Q: What does r2SCAN+rVV10+SOC give for P on Se's site beside P on Se's site in the same plane in free-standing monolayer 2H-WSe2 (remark: such values missed their lab check)?
A: The ε(2-/1-) − Ev is 1.19 eV, the Ec − ε(2-/1-) is 0.22 eV and the (-1/-2) transition level referenced to vacuum is -3.90 eV.

Task: estimate the r2SCAN result for a Ga atom (bonded to 5 O; 3.43 Å from the defect) at interstitial H (charge +1; as a hydroxyl; nearest metals Ga at 2.2 Å, Ga at 2.4 Å, Ga at 2.6 Å, Ga at 3.1 Å and Zn at 3.3 Å) in amorphous Ga-Zn oxide (Ga:Zn = 2:1) (remark: not checked against measurements; a learned potential made the glass; without the cell's charged background, about 0.2 eV higher per unit of positive charge; with the core hole its sign may differ).
Answer: initial-state chemical shift of the Ga 1s binding energy from its mean in the defect-free film 0.09 eV and change in the atom's initial-state Ga 1s binding energy on introducing the defect -0.01 eV

Q: What does HSE06 on r2SCAN geometries give for tin-doped InSb (F-43m) with a dopant concentration of 4.5×10²⁰ atoms/cm³ (3.12% of the antimony replaced) (without spin-orbit coupling, r2SCAN+rVV10 cell size and shape kept as before doping, periodically spaced neutral dopants) (remark: not checked against measurements)?
A: The E_VBM − EF is 0.196 eV and the EC − EF is 0.473 eV.

Q: What does HISS give for a Si vacancy near the interface of nitrided SiO2 on the polar faces of 4H-SiC (0.6 Å into the 4H-SiC from interface 1, the Si face, (0001), of 4H-SiC against nitrided SiO2, at a site bonded to 3 C + 1 N, Fermi level at the VBM of 4H-SiC, against Si) (remark: one site in one model; a broken-symmetry spin state; not checked against measurements)?
A: The E_f (q = -1) is 10.33 eV.

Task: estimate the PBEsol on rescaled r2SCAN geometries result for a He interstitial in cubic Pd (Fm-3m, #225) (a further low-energy defect structure, 4 Pd adjacent to the He atom, which lies 1.61 Å from the closest ideal Pd site) (remark: not checked against measurements; run without spin, though r2SCAN would give the crystal moments).
Answer: relative energy E_rel with respect to the site most favoured by r2SCAN (He with 6 neighbouring Pd, no zero-point correction) 0.11 eV

Task: estimate the HSE06 result for substitutional nitrogen (N_O) near the interface in an amorphous HfO2-on-InGa3Zn2O8 stack, both layers amorphous (1.1 Å from interface 1 in a-HfO2, coordinated by 3 Hf) (remark: one site in one model; includes a wider rearrangement of the stack; not converged with the cell's size; this method missed its lab check).
Answer: U_eff = E(q+1) + E(q−1) − 2E(q) at q = +4 0.65 eV, U_eff = E(q+1) + E(q−1) − 2E(q) at q = +3 0.02 eV, U_eff = E(q+1) + E(q−1) − 2E(q) at q = +2 -0.37 eV, U_eff = E(q+1) + E(q−1) − 2E(q) at q = +1 0.08 eV and U_eff = E(q+1) + E(q−1) − 2E(q) at q = 0 -0.37 eV

Task: estimate the PBE0-D3(BJ)//ωB97X-D3(BJ) result for the CoCl···SiCl4 product complex formed by gas-phase abstraction from CoCl2 by SiCl3 (triplet state) (remark: not checked against measurements).
Answer: ΔH_298 with respect to the isolated reactants -128.3 kJ/mol

Q: What does RPBE give for grain-boundary diffusion of P along the Σ11 (113)[1-10] symmetric tilt boundary of fcc Cu (remark: the same calculation in r2SCAN missed its lab check)?
A: The ΔE_sub of P relative to the most stable P state there is 0.00 eV, the energy difference between the substitutional P–vacancy pair on Cu sites and the most stable state of P there is 0.66 eV and the energy of the P interstitial/interstitialcy relative to the lowest-energy P configuration there is 0.47 eV.

Q: What does r2SCAN+rVV10 give for an unsupported 8-cation-layer HfO2 (112) slab cleaved from the tetragonal P42/nmc phase (hkl in the 3.6 × 3.6 × 5.2 Å cell setting, 4 H2O/36 Å² adsorbed on each face) (remark: not checked against measurements; it may have no barrier to the lower form; only metastable)?
A: The relative energy ΔE taking the bulk m-phase (P21/c) and isolated H2O at 0 K as zero is -52.0 meV per cation and the excess energy over the most stable geometry identified for the same slab is 96 meV per cation.

Q: What does PBEsol on r2SCAN geometries give for one impact of a neutral 15 eV Ar atom on initially bare Si(100), with buckled dimers (p(2×2)), after adding 13.5 F per nm² (incident along the normal, aimed at a point 0.1 Å from the highest atom, which is F, on a line that passes 0.10 Å from F 1.0 Å above the top and 1.01 Å from Si 0.2 Å below the top, slab at 0 K, at the moment of the greatest force on the projectile) (remark: not checked against measurements; one trajectory, not a mean)?
A: The system potential energy measured from that of the unperturbed target and the free projectile is 5.58 eV.

Q: What does r2SCAN give for a Re substitutional on Y in trigonal YOF (remark: the spin is unsure)?
A: The unpaired electron count at charge -4 is 0.0, the Re local moment for q = +3 (PAW sphere) is 0.78 μB, the Re local moment for q = +2 (PAW sphere) is 1.62 μB, the Re local moment for q = -1 (PAW sphere) is 2.51 μB, the Re local moment for q = -2 (PAW sphere) is 1.66 μB and the Re local moment for q = -3 (PAW sphere) is 0.86 μB.

Q: What does r2SCAN ΔSCF give for an In atom (neighbours O at 2.15, 2.28, 2.29, 2.29 and 2.35 Å; H at 1.73 Å; nearest metal Ga at 3.16 Å; 1.73 Å from the defect) at interstitial H (charge -1; as H on metal; nearest metals In at 1.7 Å, Ga at 2.4 Å, Ga at 2.9 Å, In at 2.9 Å and In at 3.2 Å) in amorphous InGaZnO_x (In/Ga/Zn molar ratio 3/1/1) (remark: not checked against measurements; a learned potential made the glass; usually not the lowest form at this charge; without the cell's charged background, about 0.2 eV higher per unit of positive charge)?
A: The In 3d core-level binding energy shift relative to the In average in the defect-free film is -0.27 eV.

Q: What does rev-vdW-DF2 give for the surface reaction Al(CH3)3(a) → Al(CH3)2(a) + CH3(a) on Al-terminated Al3Ti(110) with Br preadsorbed at 8.6 atoms nm⁻² (1.4 nm² surface supercell) (remark: the layer has a lower arrangement that the search missed; the surface itself rearranges; counts from the reactant's rearranged layer; the top may be too high, as its layer is in a higher form than the reactant's; may include a further rebuilding of the surface)?
A: The breaking Al-C bond distance at the TS is 3.14 angstrom, the abs(ν_imag) at the TS, rigid slab is 41 1/cm, the net adsorbate charge at the transition state from Bader analysis is 0.09 e and the ZPE difference between transition state and initial state is 0.05 eV.

Q: What does HSE06 give for a Zr–vacancy defect pair (Zr(La)–Vac(O)) in hexagonal La2O3 (lowest-energy configuration for each charge state) (remark: the supercell may bias an open shell's anisotropy; not checked against measurements)?
A: The min eig(Pij), elastic dipole tensor, q = +2, EF − E_VBM = 0 (positive for expansion) is -11.2 eV, the middle eigenvalue of the elastic dipole tensor, charge state +2, EF at the valence band maximum (positive for lattice expansion) is -11.2 eV and the elastic dipole tensor, max. principal value (q = +2, EF at VBM, > 0 for expansion) is -1.6 eV.

Task: estimate the PBEsol on r2SCAN+rVV10 geometries result for the short-circuited Ag/o-ZrO2/Ag heterostructure (polar Pca2_1 phase, all layers (111)-oriented) (6 cation layers, mismatch taken up by straining the fcc Ag, abrupt interfaces, no domain walls, P = 0 taken at cubic fluorite) (remark: not checked against measurements; the electrode is strained by up to 6.2%).
Answer: out-of-plane electric field E_film (negative if opposed to the polarization P) -3.2 MV/cm

Task: estimate the DD-r2SCAN result for Si on Hf's site in HfSiO4 (I41/amd) (net spin 0 μB at charge 0 and 1 μB at charge -1).
Answer: ε(1-/0) − Ev 5.83 eV and Ec − ε(1-/0) 2.75 eV

Task: estimate the r2SCAN-D4/SMD//B3LYP-D4 result for the aqueous-phase F⁻ attack that cleaves the Si–N bond of the SiN_x model cluster Si(NH2)3-NH2 (1 extra explicit H2O, 1 M etchant, associative mechanism) (remark: this method missed its lab check; the change with temperature is unreliable; with so few waters the barrier may be far off; ωB97M-V's Si-N barriers are far below those from measured etch rates).
Answer: per-bond log10 TST rate (rate in s⁻¹) for 1 M etchant at T = 80 °C 3.8

Task: estimate the RPBE on r2SCAN geometries result for vacancy-assisted Sc migration in cubic OsAl (Pm-3m, #221) (initial Sc substitution on the Os sublattice with an Os vacancy, most stable pair places Sc on an Al site, chemical-potential bounds set by the pure elements or zero vacancy formation energy, no other compounds considered) (remark: the same calculation in r2SCAN missed its lab check; an upper bound; diffusion in real samples may be far faster).
Answer: activation energy of diffusion with equilibrium vacancies, Os-rich 3.78 eV and activation energy of diffusion with equilibrium vacancies, Al-rich 3.06 eV

Q: What does rev-vdW-DF2 give for CH3CH(CH3)OH on acac-precovered Ru(0001) (2.5 acac/nm²) (1.59 nm² cell, acac: acetylacetonate)?
A: The Bader charge on the adsorbate (net) is 0.02 e, the adsorption-induced work function change is -0.18 eV and the top harmonic vibrational frequency of the adsorbed species is 3025 1/cm.

Task: estimate the HSE06 result for a Ta interstitial in zinc-blende InP (F-43m, #216) (lowest-energy state along the hop path) (remark: the same calculation in r2SCAN missed its lab check).
Answer: min eig(Pij), elastic dipole tensor, q = +4, EF − E_VBM = 0 (positive for expansion) 14.6 eV, middle eigenvalue of the elastic dipole tensor, charge state +4, EF at the valence band maximum (positive for lattice expansion) 15.0 eV and elastic dipole tensor, max. principal value (q = +4, EF at VBM, > 0 for expansion) 16.6 eV

Q: What does r2SCAN give for As on N's site next to a vacancy of Ga in wurtzite GaN (P63mc) (charge -3, atom: Ga with 3 N at 1.97 to 1.98 Å and 1 As at 2.32 Å, 2.3 Å from the defect)?
A: The Ga Bader charge q (ground state) is 1.26 e and the Δq_Bader(Ga) relative to the pristine bulk is -0.35 e.

Task: estimate the RPBE//rev-vdW-DF2 result for the surface step Rh(CH2CHCH2)(CO)2* → Rh(CH2CHCH)(CO)2* + H* on the Si-terminated (011) facet of MnP-structured RhSi (axis convention b < a < c) at 12.6 Si/nm² precoverage (1.58 nm² surface supercell) (remark: the surface itself rearranges; the search may have missed a lower arrangement of the layer; it binds differently on the clean surface).
Answer: change in transition-state energy from the clean surface, with both energies relative to the gas 0.60 eV

Q: What does r2SCAN+rVV10 give for a freestanding Hf0.5Zr0.5O2 membrane with (101) faces and 8 cation layers, derived from the polar oIII polymorph (Pca2_1) (peroxide-forming O adatoms at a coverage of 3 per 37 Å² on each side, polar axis along [001], Hf and Zr on alternating planes) (remark: not checked against measurements; the k-mesh can miss a band edge)?
A: The surface ionization energy at the positive end of the polarization is 5.46 eV, the ionization potential of the negatively polarized surface is 7.37 eV, the Eea (positively polarised face) is 3.52 eV, the electron affinity (EA) on the face with negative polarisation charge is 5.43 eV and the calculated band gap (counting any surface states) is 1.94 eV.

Q: What does DD-r2SCAN give for a P–vacancy defect pair (P(Si)–Vac(Zr)) in zircon-type ZrSiO4 (lowest-energy configuration for each charge state) (remark: not checked against measurements)?
A: The ε(3-/1-) − Ev is 2.41 eV, the pressure coefficient of ε(-1/-3) − EV is 16 meV/GPa and the shift per unit pressure of the (-1/-3) trap depth measured from the conduction band edge, EC − ET is 11 meV/GPa.

Task: estimate the r2SCAN+rVV10 result for polar orthorhombic HfO2 (space group 29) with cation-site Pr at 18.8% and compensating O vacancies on 4.69% of the O sublattice (cell and ions relaxed to zero stress, single Hf26Pr6O61 SQS cell) (remark: the polar phase is strongly distorted).
Answer: average AIM (Bader) charge of Pr 2.22 e, average AIM (Bader) charge of Hf 2.71 e and average AIM (Bader) charge of O -1.37 e

Q: What does HSE06 on r2SCAN geometries give for an O atom (bonded to 3 Ga; 2.15 Å from the defect) at an O vacancy (charge +2; the missing O was bonded to 1 In and 2 Ga; nearest metals Ga at 2.4 Å, Ga at 2.6 Å, In at 2.6 Å, In at 3.0 Å and Ga at 3.1 Å) in amorphous In-Ga-O with In:Ga = 1:5 (remark: such values missed their lab check; a learned potential made the glass; includes a lasting rearrangement of the glass)?
A: The ¹⁷O C_Q is 5.88 MHz.

Q: What does PBEsol on HSE06 geometries give for an As–Sn defect pair (As(Ga)–Sn(Ga)) in zinc-blende GaAs (charge 0, spin 1/2, about Cs symmetry, nucleus: As with 4 Ga at 2.44 to 2.45 Å, 5.57 Å from the atom with the most spin, mean of 2 alike)?
A: The CQ(⁷⁵As) is -10.9 MHz and the net spin within the atom's Voronoi cell is 0.013 electrons.

Task: estimate the r2SCAN+rVV10 result for ZnEt2 adsorbed on diamond(111), with one H on each top C atom (molecular adsorbate, areal density 1.14 nm⁻²) (remark: not checked against measurements).
Answer: adsorption energy, negative when adsorption is favourable -0.49 eV

Task: estimate the r2SCAN result for an In atom (with a share of the trapped electrons; neighbours O at 2.14, 2.19, 2.24 and 2.38 Å; nearest metal Zn at 2.84 Å; 1.81 Å from the defect) at an O vacancy holding one H (charge -1; as H on metal; the missing O was bonded to 2 In and 2 Zn; nearest metals Zn at 1.8 Å, In at 1.8 Å, Zn at 2.3 Å, In at 2.3 Å and Zn at 3.3 Å) in amorphous In-Zn oxide (In:Zn = 2:1) (remark: a learned potential made the glass; the structure isn't a minimum in HSE06; it may ionize in a larger cell; metals trap two of the electrons, and in HSE06 such forms are almost never as stable as charge +1).
Answer: number of s electrons gained within the atom's sphere on introducing the defect 0.13

Task: estimate the r2SCAN with semicore states result for a Zn atom (bonded to 5 O at 2.01 to 2.18 Å) in amorphous Ga-Zn-O with Ga:Zn = 1:5 (defect-free, melt-quenched sample 4) (remark: such values missed their lab check; a learned potential made the glass).
Answer: ⁶⁷Zn quadrupolar coupling constant C_Q 15.0 MHz

Q: What does rev-vdW-DF2 give for SiClCH3 adsorbed on Si/Ti-terminated C54-TiSi2(131) (axes a < b < c) (remark: this method missed its lab check)?
A: The reaction energy of formation from gaseous CH4, SiH4, HCl and H2 is -1.83 eV.

Task: estimate the ωB97M-V/SMD//B3LYP-D4 result for the Si(SiH3)F2-H + H2O2 + NH3 reaction in water oxidizing the Si-H bond (silicon cluster model) (3 more explicit waters, c(etchant) = 1 mol/L, etchant preassembled, oxidation in multiple steps) (remark: this method missed its lab check).
Answer: ΔEel(separated reactants → reactant complex) -31.1 kJ/mol, E_elec rel. to isolated reactants (TS1, Si-O formation/H transfer) -26.5 kJ/mol, relative electronic energy of the adduct intermediate (separated reactants set to zero) -82.8 kJ/mol and electronic energy of the post-reaction complex with respect to the separated reactants -548.9 kJ/mol